Simulation summary

| Crystal | Space group | Functional | Remark | Magnetic moment [μB per atom] | experiment |
|---|---|---|---|---|---|
| BaMnO3 (barium manganite) | P63mc, No. 186 | BEEF-vdW | in its own antiferromagnetic order | 0.00 | - |
| cubic vanadium monoxide | - | optB88-vdW | in its own antiferromagnetic order | 0.00 | - |
| NaV2O4 | C2/c, No. 15 | r²SCAN+D4 | - | 0.43 | - |
| A15 Ti3Ir | - | r²SCAN+rVV10 | - | 0.09 | - |
| Mn3Sn | P63/mmc, No. 194 | r²SCAN0 | in its own antiferromagnetic order | 0.00 | - |
| Heusler Cu2NiSn | - | B3LYP | - | 0.00 | - |
| inverse spinel magnesium ferrite | Imma, No. 74 | BLYP | - | 0.01 | MgFe2O4 (spinel, Fd-3m): saturation moment per atom 0.157 μB |
| L21 Co2TiSn | - | PBE | - | 0.50 | saturation moment per atom 0.482 μB (at 4.2 or 5 K) |
| kamiokite (Fe2Mo3O8) | - | BEEF-vdW | in its own antiferromagnetic order | 0.00 | - |
| cochromite (cobalt chromite) | - | BLYP | - | 0.43 | saturation moment per atom 0.0257 μB (spinel, 4 K) |
| KOs2O6 | Fd-3m, No. 227 | LAK | in its own antiferromagnetic order | 0.00 | - |
| FeSb2O4 | P42/mbc | vdW-DF-cx | in its own antiferromagnetic order | 0.00 | - |
| ScOs2 | P63/mmc, No. 194 | AM05 | - | 0.00 | - |
| awaruite (FeNi3) | - | revPBE+D3 | - | 1.20 | saturation moment per atom 1.22 μB (single crystal, 300 K, atomically ordered, volume magnetization) |
| V6O13 (hexavanadium tridecaoxide) | C2/m, No. 12 | B3LYP | - | 0.21 | - |
| L12 CrPt3 | Pm-3m, No. 221 | HSE06+D3 | in its own antiferromagnetic order | 0.00 | saturation moment per atom 0.545 μB (Cu3Au type, 0 K, ordered state) |